- Al_Ga+F near the a-SiO2/a-InGaZnO4 interface (model 2), distance from interface 1 into the amorphous InGaZnO4: 6.4 Å: r2SCAN meta-GGA (remark: one site in one model; the passivant doesn't stay bonded at the defect; not checked against measurements) Eb(F) referenced to F interstitial 7.0 Å inside a-InGaZnO4, bound > 0, EF = midgap of a-InGaZnO4 0.06 eV, E_bind (> 0 if bound) relative to interstitial F 7.0 Å into amorphous InGaZnO4, EF at CBM (a-InGaZnO4) 0.06 eV